DFT results

Compound	System	Functional	Remark	Result
bare Ru(10-10)	ordered monolayer of the thiol C4H10S (R-SH → RS* + ½ H2, R = butyl), 3.49 molecules per nm², 2 per cell	rev-vdW-DF2	this kind of calculation missed its lab check; such tilts were far too large	average tail tilt angle from the surface normal 66.5 deg
CH₃CH₂I(ads) → CH₃CHI(ads) + H(ads) on Mo(110) at a CH₂CHCH₂ precoverage of 2.7 nm⁻²	1.12 nm² cell	optB88-vdW//rev-vdW-DF2	the same calculation in rev-vdW-DF2 missed its lab check on clean surfaces' barriers; the barrier may be too high, as the path starts above the reactants' lowest state; any barrier to entering the layer is left out; a reactant or product has no intact minimum; further bonds break past the saddle	apparent activation barrier, referenced to the gas-phase reactant -0.22 eV
surface reaction O₃(ads) → O₂(ads) + O(ads) on Cp-covered Rh(211) (1.7 Cp nm⁻²)	1.78 nm² cell	harmonic transition-state theory on optB88-vdW//rev-vdW-DF2	the same calculation in rev-vdW-DF2 missed its lab check on clean surfaces' barriers; it may split as it lands; the search may have missed a lower arrangement of the layer; no saddle was found on the path	log10 of the reverse rate coefficient in s⁻¹ per surface site at 300 °C, for unit coverages of the reacting species -10.8
amorphous In-Zn oxide (In:Zn = 1:1)	O atom (bonded to 2 In and 2 Zn; to 1 In and 3 Zn without the defect; 2.54 Å from the defect) at interstitial H (charge -1; as a hydroxyl; nearest metals Zn at 2.3 Å, In at 2.5 Å, Zn at 2.5 Å, Zn at 2.7 Å and In at 3.0 Å)	r²SCAN	not checked against measurements; a learned potential made the glass; it may ionize in a larger cell; metals trap two of the electrons, and in HSE06 such forms are almost never as stable as charge +1; includes a lasting rearrangement of the glass; without the cell's charged background, about 0.2 eV higher per unit of positive charge; with the core hole its sign may differ	O 1s binding energy shift in the initial-state approximation, relative to the O mean in the pristine film 0.24 eV; initial-state ΔBE(O 1s) vs. the same atom without the defect -0.10 eV